According to DFT (PBEsol), the asymmetric 53° grain boundary (12 -10 -2 3)/(-4 -6 10 13) in hcp Ru (remark: not checked against measurements) has a grain boundary energy per unit area of 2.18 J/m².
At the HSE06 on r2SCAN geometries level, an O atom (bonded to 3 In and 1 Ga at 1.89 to 2.20 Å) in amorphous In-Ga-Zn-O (In:Ga:Zn = 3:1:1) (non-defective cell, melt-quench realization 1) (remark: such values missed their lab check; a learned potential made the glass) shows a ¹⁷O quadrupole coupling constant (C_Q) of -2.46 MHz.
According to optB88-vdW//rev-vdW-DF2, the reaction of adsorbed Ti(CH3)Cl3 with adsorbed H to form adsorbed Ti(CH3)Cl2 and adsorbed HCl on the Si-terminated (111) surface of TiSi2 in the C54 structure (remark: this method puts whole depositions too far uphill; a pose that displaces a surface atom is lower) has a reaction energy relative to isolated adsorbed species, without coadsorbate interactions of 1.40 eV.
According to ωB97M-V//ωB97X-D3(BJ), gaseous RhF2 (name: rhodium difluoride) has a change in cation energy upon geometry optimization from the neutral structure of -0.31 eV and a change in anion energy upon geometry optimization from the neutral structure of -0.15 eV.